When Be_i-Li_Ga in GaN (charge +1, spin 1/2, about Cs symmetry, nucleus: Ga with 4 N at 1.94 to 1.95 Å, 3.49 Å from the atom with the most spin) is calculated with HSE (remark: the isotropic part lacks core polarization), the ⁶⁹Ga isotropic hyperfine coupling is -11.6 MHz and the axial hyperfine coupling constant b of ⁶⁹Ga (with A∥ = a + 2b) is 0.49 MHz.